Computed values

cesium rubidium iodide Cs$_3$Rb$_2$I$_5$, thin film exposing the (100) face, around 8 Å thick, {211} surface in the parent cubic setting, substitutional Tl on the outermost Cs sites / DFT-HSE06 / E$_{vac}$ − E$_{CBM}$ 3.02 eV
magnesium platinum oxide MgPtO$_3$ (R3c, No. 161), (11$\bar{2}$0) slab, 10.3 Å thick film / DFT-r2SCAN / surface energy 2.09 J m⁻²
LaAl2Ge2, (11-20) film, about 8 Å thick, with Y for the outermost La / DFT-PBEsol / mean nearest-neighbour distance 2.628 Å / thickness between the outermost atoms 6.752 Å / minimum distance d$_{min}$ from a substitution site to any atom in the rest of the slab 2.849 Å
BiGaLaSb (C222$_1$, No. 20) / PET-OMat-S (machine-learned potential) / frequency of the lowest Γ-point optical mode (negative values denote imaginary frequencies) 32.04 cm⁻¹
intermetallic HfBi$_3$ (Cmcm, No. 63) / DFT-r2SCAN / electronic density of states near the Fermi level (within about 0.4 eV) 0.517 states/eV per atom / Hill shear modulus 25.77 GPa / E$_{VRH}$ 67.92 GPa / Poisson's ratio ν$_H$ in the Hill approximation 0.318 / polycrystalline longitudinal elastic wave velocity v$_l$ 2.846 km s⁻¹ / transverse acoustic velocity v$_T$ in polycrystalline form 1.471 km s⁻¹
BN$_4$Zr$_5$ (I4/m, No. 87), tantalum on the zirconium site (next to 1 B and 5 N), 1 out of 15 / DFT-HSE06 / substitution energy 1.49 eV
intermetallic Sc$_6$InGa (P4/mmm, No. 123) / MS1 / electronic density of states near the Fermi level (within about 0.4 eV) 1.344 states/eV per atom
As$_2$Ca$_3$P (P$\bar{6}$2m, No. 189) / DFT-HSE06 / calculated VBM–CBM gap 0.51 eV